Task: estimate the PBEsol+DMFT result for an isolated sheet of monoclinic MnNb2S6 [#12] (thickness of 2 layers) (remark: not the ground state).
Answer: largest persistent d-electron local moment in the paramagnet 3.200 μB and largest instantaneous d-shell magnetic moment 3.413 μB

Task: estimate the DFT-r2SCAN result for a (110) slab of tetragonal TiTaIr2 [#123] (t_film = 4.1 Å).
Answer: mean nearest-neighbor separation 2.625 Å, height difference between the highest and lowest nuclei in the film 2.211 Å and min. internuclear distance 2.601 Å

Q: What does WC give for monoclinic Ca2PdAu [#11]?
A: The electronic DOS in a window of about ±0.2 eV centered on the Fermi energy is 0.377 states/eV per atom.

Q: What does MACE-MPA-0 (machine-learned potential) give for tetragonal La4AgAl [#123]?
A: The formation energy from the elements is -0.19 eV atom⁻¹.

Task: estimate the SOGGA result for a (100) slab of tetragonal BaAuAl2Ge [#107] (t_film = 11.1 Å).
Answer: WF 3.40 eV

Q: What does DFT-HSE06 give for tetragonal MnAuAg [#107]?
A: The electronic DOS in a window of about ±0.2 eV centered on the Fermi energy is 0.320 states/eV per atom, the spin polarization near the Fermi level is -23.41 % and the largest local spin magnetic moment μ_spin is 4.416 μB.

Q: What does DFT-HSE06 give for a (10-10) slab of trigonal La2Fe3 [#164] (t_film = 3.5 Å)?
A: The WF is 3.27 eV.

Task: estimate the r2SCAN+rVV10 result for Cl substituting for O (next to 1 Co, 1 Cu and 2 Ni) in orthorhombic CuCoNiO4 [#74] (1 of 16 replaced).
Answer: M_tot per cell 1 μB

Q: What does DFT-PBEsol give for L12 TaRh3?
A: The crystal density is 14.29 g/cm^3, the mean nearest-neighbor separation is 2.720 Å and the average distance from Ta to its 12 nearest neighbors is 2.720 Å.

Task: estimate the BEEF-vdW result for a (110) slab of cubic Co2AlSi [#225] (t_film = 3.9 Å).
Answer: electronic DOS in a window of about ±0.2 eV centered on the Fermi energy 0.832 states/eV per atom and largest local spin magnetic moment μ_spin 0.000 μB

Task: estimate the M06-SX result for In substituting for Cd in hexagonal ThCd2 [#191] (16.7% In doping).
Answer: electronic DOS in a window of about ±0.4 eV centered on the Fermi energy 0.547 states/eV per atom

Q: What does HSEsol give for a neutral missing O atom (site 1 of 5) in monoclinic Ba2OsHO6 [#8] (30 atoms per supercell) (remark: not the ground state)?
A: The calculated HOMO-LUMO gap is 1.351 eV, the M_tot per cell is 3 μB and the largest local spin magnetic moment μ_spin is 0.452 μB.

Q: What does MS-B86bl give for a neutral Mg vacancy (8-fold site) in Sr4Mg3Al [P4/mmm] (32-atom cell)?
A: The electronic DOS in a window of about ±0.4 eV centered on the Fermi energy is 0.755 states/eV per atom.

Q: What does HSE12 give for a neutral missing Y atom (next to 6 S) in trigonal Y3SeS2 [#164] (24 atoms per supercell)?
A: The electronic DOS in a window of about ±0.4 eV centered on the Fermi energy is 0.330 states/eV per atom.

Task: estimate the HSE12 result for the (100) surface of AgCd2GaS4 [I-42m] (11.5 Å film).
Answer: ionization energy 7.18 eV

Task: estimate the DFT-HSE06 result for trigonal Sc3ZrSn2N2 [#156].
Answer: electronic DOS in a window of about ±0.4 eV centered on the Fermi energy 0.318 states/eV per atom

Q: What does r2SCAN+rVV10 give for Ag substituting for Pd in tetragonal LaYPd2 [#123] (1 of 16 replaced)?
A: The ΔE_sub is 1.14 eV.

Q: What does DFT-PBEsol give for a (10-10) slab of Zr3CoNi2Al3 (around 12 Å in thickness, indices relative to the ordered structure's axes)?
A: The electronic DOS in a window of about ±0.2 eV centered on the Fermi energy is 0.822 states/eV per atom.

Q: What does mTASK give for the (110) surface of half-Heusler ZrPdGe [F-43m] (10.8 Å film)?
A: The electron affinity (EA) is 3.03 eV.

Task: estimate the TM result for W substituting for Mo (site 2 of 4) in TaMo7 [R-3m] (1 in 28) (remark: doubtful: it includes the strain energy of another functional's geometry).
Answer: ΔE_sub 0.02 eV

Q: What does DFT-r2SCAN give for orthorhombic TaMo5Pt10 [#71]?
A: The volume per atom is 15.4 Å^3/atom.

Q: What does DFT-PBEsol give for a neutral missing Ge atom (6-fold site) in monoclinic IrPtGe2 [#11] (32-atom supercell, elemental reference states)?
A: The ΔE_f is 3.07 eV.

Task: estimate the DFT-PBEsol result for Gd substituting for La (site 1 of 2) in La2W2O9 [P-1] (1 in 4).
Answer: ΔE_sub 0.65 eV

Q: What does DFT-HSE06 give for hexagonal Ag5Cu2Al7 [#187]?
A: The electronic DOS in a window of about ±0.4 eV centered on the Fermi energy is 0.236 states/eV per atom.